DFT results

| formula | symmetry | case | theory | remark | result |
|---|---|---|---|---|---|
| YVSe2Te2 | P-6m2 | - | PET-OMat-S (machine-learned potential) | not the ground state; doubtful: it includes the strain energy of another functional's geometry | formation energy -0.71 eV per atom |
| Zn4AlVO8 | P2/m | - | DFT (PBE) | - | electron band mass 0.88 m_e |
| AuCu2 | I4/mmm | uniaxial strain ε = -0.5% along [110] | DFT (PBEsol) | - | DOS within ~0.2 eV of E_F 0.302 states/eV per atom; Fermi-surface average of v_F 10.30 10⁵ m/s; total energy per atom referenced to zero strain 0.126 meV atom⁻¹; σ_uniaxial (tensile > 0) -0.587 GPa |
| CaCdO2 | P4/mmm | - | DFT (PBE) | doubtful: the k-mesh, or the interpolation on it, may be too coarse | DOS within ~0.2 eV of E_F 0.090 states/eV per atom |